At the r2SCAN+rVV10 level, Bi2HgO4 [C2/m] shows a formation energy from the elements of -1.08 eV per atom.

According to r2SCAN meta-GGA, CaGe [Pnma] has a formation energy from the elements of -0.75 eV per atom.

At the r2SCAN+rVV10 level, Y3Bi5O8I4Br4 [Cmm2] shows a bulk modulus of 39 GPa.

According to r2SCAN meta-GGA, Sc2Te2Se [Immm] has a total magnetic moment per atom of 0.00 Bohr magnetons per atom.

According to r2SCAN meta-GGA, Co2Ni6Be3ZnSi4 [F-43m] has a weighted surface energy γ̄ (Wulff shape) of 1.73 J/m^2, a Wulff shape flatness of 1, a degree of elongation of the equilibrium particle shape of 1 and a 5 nm particle formation energy of -0.300 eV per atom.

At the r2SCAN+rVV10 level, Cu3AuI4 [P-43m] shows a density ρ of 6.58 g cm⁻³, an E_hull (compound itself excluded from the hull) of 110 meV/atom and a cohesive energy of the solid of 2.83 eV per atom.

According to DFT (PBEsol), Ba3BeO3(O2) [Pma2] has a density ρ of 5.30 g cm⁻³ and an E_hull (compound itself excluded from the hull) of 76 meV/atom.

According to r2SCAN+U+rVV10, Na2Li3Fe5O10 [Pna21] has a bulk modulus of 85 GPa.